Simulation summary

Formula; Space group; System; Functional; Remark; Result
YAg2InO4; P-3m1; at a temperature of 300 K; r²SCAN; -; "lattice thermal conductivity 13 W/(m K); isotopically pure lattice thermal conductivity 13 W/(m K); lattice thermal conductivity in 100 nm grains 7.8 W/(m K); lattice thermal diffusivity 5.8 mm²/s; isochoric heat capacity 2.20 MJ/(m³ K); heat capacity weighted anharmonic linewidth percent of frequency 2.1"
Ba5BiSbO2; P4/mmm; electrons; HSE06+SOC; -; "Seebeck coefficient at 300 K (doping 1e+18 per cm³) -328 μV/K; Seebeck coefficient at 300 K (doping 1e+19 per cm³) -150 μV/K; Seebeck coefficient at 300 K (doping 1e+20 per cm³) -45 μV/K"
Y6MnSi2S14; P3; -; r²SCAN; -; "mean phonon frequency (Y) 136 cm-1; mean phonon frequency (Mn) 150 cm-1; mean phonon frequency (Si) 398 cm-1; mean phonon frequency (S) 247 cm-1"
Ag2InAlSe4; I-4; -; r2SCAN+SOC; The undoped crystal's own electrons and holes change the coefficient by 10 μV/K or more up to 10¹⁸ per cm³ at 900 K, and the second set's often at heavier doping and lower temperature too. Those values hang on the gap, and on giving electrons and holes the same relaxation time. r2SCAN usually makes a gap too narrow. HSE06 gives these bands a gap of 1.57 eV; "undoped Seebeck coefficient with scattering by density of states (600 K) -841 μV/K; undoped Seebeck coefficient with scattering by density of states (900 K) -540 μV/K"
Ra2PbO4; I4/mmm; -; r²SCAN; without LO-TO splitting; highest zone-center phonon 515 cm-1
ZnGaAlO4; Imma; holes; r2SCAN+SOC; -; "Seebeck coefficient at 600 K (doping 1e+18 per cm³) 858 μV/K; Seebeck coefficient at 600 K (doping 1e+19 per cm³) 659 μV/K; Seebeck coefficient at 600 K (doping 1e+20 per cm³) 461 μV/K; Seebeck coefficient at 600 K (doping 1e+21 per cm³) 265 μV/K"
CdInPS; R3m; -; r2SCAN+rVV10; -; "mean on site force constant (Cd) 91 N/m; mean on site force constant (In) 151 N/m; mean on site force constant (P) 172 N/m; mean on site force constant (S) 123 N/m"
Ti7TaN8; Fm-3m; Ta 4f core level, reference: tantalum, in space group 229; r²SCAN; -; "binding energy from the Fermi level 23.80 eV; binding energy shift 2.20 eV; initial state part of the shift 2.13 eV; screening part of the shift 0.07 eV"